DFT results

## Ta4Co7Cu [C2/m]
PET-OMat-S (machine-learned potential) results
E_f: -0.17 eV per atom